Crystal	Symmetry	Case	Functional	Remark	Result
Co (cobalt metal)	P63/mmc	free-standing (10-10) slab, 1.7 nm thick,, 16 atomic layers, both faces Co-terminated and cut 0.71 Å above the next layer	r2SCAN on rescaled PBEsol geometries	this method missed its lab check on elements' work functions	work function 4.73 eV
amorphous Ga-Zn-O with Ga:Zn = 1:5	-	O atom (bonded to 3 Zn; to 4 Zn without the defect; 3.49 Å from the defect) at interstitial H (charge +1; as a hydroxyl; nearest metals Zn at 2.4 Å, Zn at 2.5 Å, Zn at 2.5 Å, Zn at 2.6 Å and Zn at 2.6 Å)	DFT-r2SCAN	such values missed their lab check; a learned potential made the glass	quadrupole coupling C_Q of ¹⁷O 4.17 MHz; field-gradient asymmetry η 0.25
(-111)-oriented monoclinic HfO2 after surface hydroxylation (2.3 × 10¹⁴ terminal and 2.3 × 10¹⁴ bridging OH groups/cm²)	-	Hf atom (bonded to 10 C and 2 Cl, and to O of the surface) of intact adsorbed HfCp2Cl2, coverage 0.76 per nm²	r2SCAN ΔSCF on r2SCAN+rVV10 geometries	its lab check passed, but had no case like this; less sure for a transition metal in a compound	core-level Hf 4f7/2 binding-energy shift (relative to the substrate's own line) 0.32 eV; initial-state part of the Hf 4f7/2 shift (relative to the substrate's own line) 0.56 eV; final-state (screening) part of the Hf 4f7/2 shift (relative to the substrate's own line) -0.24 eV
wurtzite AlN	P63mc	interstitial Au, charge +1, no free-carrier scattering, 1e20 defects/cm³	HSE06 (partly with r2SCAN force constants) + T-matrix and Boltzmann transport	the same calculation in r2SCAN missed its lab check on dopants that give free carriers; the defect's scattering is probably a little low; rough, as an atom is too loosely held to be harmonic	lattice thermal conductivity at 300 K (perpendicular to c) 85.5 W/(m K); lattice thermal conductivity at 300 K (along c) 87.1 W/(m K)
α-cristobalite SiO2(101) with 4.9 single silanols per nm²	-	C atom (in C8H8O2Ru; bonded to H, 2 C and Ru; one of 4 alike) of the adsorbed product of the step Ru(chd)(CO)3 → Ru(chd)(CO)2* + CO (chd = 1,3-cyclohexadiene), coverage 0.61 per nm²	HSE06 ΔSCF on r2SCAN+rVV10 geometries	not checked against measurements; the product may have lower forms	core-level C 1s binding-energy shift (relative to C bonded to H, 2 C and Ru in gaseous Ru(chd)(CO)3, C-C 1.43 to 1.51 Å, C-Ru 2.22 Å) -0.35 eV
adsorbed layer of Ni atoms on Al-terminated Ni2Al3(10-11)	-	1.21 nm² cell	optB88-vdW//rev-vdW-DF2	not checked against measurements	mean formation energy per adsorbate (0.8 per nm², against Ni(s)) -0.13 eV; mean formation energy per adsorbate (4.1 per nm², against Ni(s)) -0.24 eV; mean formation energy per adsorbate (6.6 per nm², against Ni(s)) -0.21 eV; mean formation energy per adsorbate (8.3 per nm², against Ni(s)) -0.20 eV; mean formation energy per adsorbate (10.8 per nm², against Ni(s)) -0.18 eV; mean formation energy per adsorbate (12.4 per nm², against Ni(s)) -0.17 eV
α-Al2O3	R-3c	C on Al's site next to Si on Al's site, charge 0, atom: C with 3 O at 1.50 Å and 1 Al at 2.10 Å, part of the defect	HSE06 ΔSCF on r2SCAN geometries	such values missed their lab check	core-level C 1s binding-energy shift (relative to C on Al's site at charge +1) -4.57 eV
short-circuited W(110)/Hf0.5Zr0.5O2(001)/W(110) capacitor with a polar Pca2_1 film	-	8 cation planes thick, ordered alloy, bcc W strained to fit the film, abrupt single-domain model, polarization counted from cubic fluorite, with Mg in place of all the outermost cations and 1 O removed for each outermost cation at its top interface	RPBE on r2SCAN+rVV10 geometries	not checked against measurements; such voltages were far off in lab checks, mostly with the wrong sign	built-in voltage (top electron barrier minus bottom, at zero displacement field) 0.76 V
amorphous In-Zn-O with In:Zn = 5:1	-	In atom (with a share of the trapped electrons; neighbours O at 2.05, 2.06 and 2.43 Å; nearest metal In at 2.91 Å; 2.26 Å from the defect) at an O vacancy (charge 0; the missing O was bonded to 3 In; nearest metals In at 2.3 Å, In at 2.3 Å, In at 2.4 Å, In at 2.8 Å and In at 3.2 Å)	HSE06 ΔSCF on r2SCAN geometries	not checked against measurements; a learned potential made the glass	core-level In 3d binding-energy shift (relative to its element's mean in the defect-free film) 0.03 eV
F migration from adsorbed ZrF4 to adsorbed Al(CH3CH(CH2)CH3)2 to give Al(CH3CH(CH2)CH3)2F* + ZrF3* on Al-terminated D023-ZrAl3(110)	-	-	harmonic transition-state theory on optB88-vdW//rev-vdW-DF2	the same calculation in rev-vdW-DF2 missed its lab check on barriers; the saddle has no imaginary mode on a rigid slab	log10 of the forward rate constant in s⁻¹ (200 °C, per site at unit coverages) 4.3; log10 of the forward rate constant in s⁻¹ (300 °C, per site at unit coverages) 5.9; log10 of the forward rate constant in s⁻¹ (400 °C, per site at unit coverages) 7.1; log10 of the backward rate constant in s⁻¹ (300 °C, per site at unit coverages) 10.3
the gas-phase ion-pair formation e⁻ + BMe2(dmp) → BMe(dmp)⁺ + CH3⁻ + e⁻	-	dmp: 3-dimethylaminopropyl	ωB97M-V//ωB97X-D3(BJ)	not checked against measurements	thermochemical threshold energy at 0 K 8.08 eV
fluorinated β-Ga2O3(010) with 2.9 terminal and 8.7 bridging F per nm²	-	etch step *GaF2 + HCl(g) → *GaF2-Cl + H (on 1 O) (HCl splitting its H-Cl bond), at a site with one Ga that starts bonded to F at 1.75, F at 1.99, O at 1.87, O at 1.87 and O at 2.05 Å, 1.37 nm² cell	RPBE//r2SCAN+rVV10	not checked against measurements; the surface is metastable, as it has a lower form	adsorption energy before reaction (negative if bound) -0.01 eV; reaction energy (from the separated reactants to the product) 0.07 eV
homogeneous gas-phase protolytic reaction between Ir(OH)2F4 and H2O producing Ir(OH)3F3 and HF	-	-	r2SCAN-D4//ωB97X-D3(BJ)	the same calculation in ωB97M-V missed its lab check on activation energies; strong spin-orbit coupling is left out	activation enthalpy at 298 K (from separated reactants, quartet path) 163.1 kJ/mol
intermediate in the aqueous cleavage of the Ge-Ge bond of GeH-Ge at a corner of a ten-atom cage cut from germanium and capped with H, as on a (111) face (a cluster model of germanium) by HF	-	3 further explicit waters, etchant at 1 mol/L, dissociative path; at this point: with the bond broken and nothing in its place	B3LYP-D4/C-PCM	-	Ge-Ge distance (bond to the leaving group) 3.218 Å
Si(100)-(2×1) with one NH2 and one H coadsorbed on each dimer in a non-alternating arrangement along the row	-	Al atom (bonded to O and 2 C, and to N of the surface) of intact adsorbed AlMe2(OiPr), coverage 0.85 per nm²	PBEsol ΔSCF on r2SCAN+rVV10 geometries	not checked against measurements	core-level Al 2p3/2 binding-energy shift (relative to Al bonded to O and 2 C in gaseous AlMe2(OiPr)) -2.70 eV
the aqueous cleavage of the Ge-Si bond of GeH2(OH)-SiH3 (a cluster model of SiGe) by water (helped by NH3)	-	3 further explicit waters, etchant at 1 mol/L, an alternative to the lowest path found, associative path	PBE0-D3(BJ)/SMD//B3LYP-D4	this method missed its lab check; ωB97M-V's barriers for Ge and SiGe are far above those from measured etch rates	Gibbs energy barrier at 25 °C (largest rise from the reactants or any minimum reached first) 120.3 kJ/mol
TiSi2 (titanium disilicide)	Cmcm	Hf diffusion by exchange with a vacancy, on Ti's site, paired with a vacancy of Ti, axes a < c < b	DFT-r2SCAN	this method missed its lab check	activation energy of diffusion at a fixed vacancy concentration 5.61 eV
MnCl2 (10-14)	-	reaction Mn* + Cl* + Hacnac(g) → Mn(acnac)* + HCl(g) (acnac = 4-iminopent-2-en-2-olate) at a top Mn atom (originally bonded to 5 Cl), 1.58 nm² cell	r2SCAN+rVV10	not checked against measurements	reaction energy of the ligand's uptake 0.30 eV
alpha-stannous oxide	P4/nmm	vanadium substitutional on Sn	DFT-HSE06	a charge may not be stable; this method missed its lab check	highest stable charge 1 e; lowest stable charge 0.00 e
BN	F-43m	Mg on B's site next to Mg on B's site, in its lowest form at each charge	DFT-r2SCAN	not checked against measurements	transition level above valence band (0/-1) 0.36 eV; pressure coefficient of the transition level's height above the valence band (0/-1) 2 meV/GPa; pressure coefficient of the transition level's depth below the conduction band (0/-1) 1 meV/GPa
reaction H2O2 + Sn(OH)(OSnOH) → Sn(OH)(OOH) + Sn(OH)2 in aqueous solution	-	undissociated molecules at 1 mol/L in pure water, no explicit solvent	PBE0-D3(BJ)/SMD//B3LYP-D4	checked against only a few measurements	Gibbs energy of reaction at 25 °C -2.0 kJ/mol
4H-carborundum	-	Ge substitutional on Si paired with a C vacancy, on the hexagonal site of Si and the quasi-cubic site of C, net spin 1 μB at charge -1 and 0 μB at charge -2	HISS	-	mass-weighted displacement ΔQ between the charge states (-1/-2) 3.08 amu^½ Å; largest displacement of an atom between the charge states (-1/-2) 0.42 Å
gaseous ZrCl4(NCMe)⁻	-	doublet, rearranged, anion of: (acetonitrile)tetrachlorozirconium	ωB97X-D3(BJ)	-	Hirshfeld charge on the Zr atom 0.47 e; least positive Hirshfeld charge on one Cl atom -0.34 e; most positive Hirshfeld charge on one Cl atom -0.29 e; Hirshfeld spin population on the Zr atom 0.33; lowest Hirshfeld spin population on one Cl atom 0.01; highest Hirshfeld spin population on one Cl atom 0.04
ZrB2	P6/mmm	Zn migration by the interstitial mechanism	RPBE on r2SCAN geometries	not checked against measurements; may not be converged with the cell's size	solution energy at the highest saddle (against bulk Zn) 10.87 eV